[r2SCAN] TiO2-II (Pbcn), Rh substituting for Ti, 1 in 8: ΔE_sub = 7.89 eV
[BEEF-vdW] Ti6PtIn (Pm-3): average DOS within approximately ±0.4 eV of the Fermi level = 1.272 states/eV per atom
[GW (G₀W₀@r2SCAN)] BaH2I2O7 (C2/c), sulfur at the oxygen position (site 4 of 4), 1 in 14: theoretical largest energy gap near the Fermi level = 4.590 eV, theoretical energy of the lowest unoccupied state relative to the highest occupied state = 4.590 eV
[rSCAN] Pd2GaS3 (Cm) (remark: doubtful: it includes the strain energy of another functional's geometry): heat of formation = -0.52 eV/atom
[PBEsol+DMFT] LaCu2O4 (I41/a): maximum dynamically screened moment of a d shell in the paramagnetic state = 0.312 μB, maximum equal-time d-shell moment = 0.864 μB, m*/m_band = 2.139
[HSE06+D3(BJ)] Cu2Te (Cmcm), neutral Cu vacancy (10-fold site), 36-atom cell: average DOS within approximately ±0.4 eV of the Fermi level = 0.320 states/eV per atom
[r2SCAN] (110) CsSnSb surface (C2/m), 8.4 Å film: average nearest-neighbor distance ⟨d_NN⟩ = 3.203 angstrom, slab thickness between the outermost nuclei = 7.036 angstrom, shortest interatomic contact = 2.774 angstrom
[r2SCAN] (11-20) Ta4C2N surface (R-3m), 7.8 Å film: surface energy σ = 3.26 J m-2
[PBEsol] (11-20) HfTaCN surface (R-3m), 7.9 Å film: surface energy σ = 3.28 J m-2
[HISS] In2BAs3 (P3m1): theoretical energy of the lowest unoccupied state relative to the highest occupied state = 0.025 eV
[r2SCAN] Cs3RbLi2Sb2 (Pm): volumetric mass density = 3.584 g/cm^3, average nearest-neighbor distance ⟨d_NN⟩ = 3.273 angstrom, cell length a = 7.113 angstrom, cell length b = 6.688 angstrom, unit-cell parameter c = 7.487 angstrom, lattice angle β of the conventional cell = 105.2 deg
[AM05] CdZn3S2Se2 (P-4m2), neutral vacant zinc site (next to 4 Se), 32-atom cell, from the pure elements (remark: doubtful: it includes the strain energy of another functional's geometry): ΔE_f = 3.38 eV
[WC] Zr3PtPd2Al3 (P-62m): theoretical E_g = 0.00 eV
[HSE06] reidite (zirconium orthosilicate): cell length a = 4.728 angstrom, unit-cell parameter c = 10.49 angstrom [measured: a = 4.712 Å (scheelite)]
[PBEsol] Mg2La3In4 (C2/m), neutral vacant magnesium site, 36-atom cell: average DOS within approximately ±0.4 eV of the Fermi level = 0.718 states/eV per atom
[MVS] YNi2Ga, (11-20)-oriented film, about 12 Å thick (on the ordered crystal's own axes): WF = 4.18 eV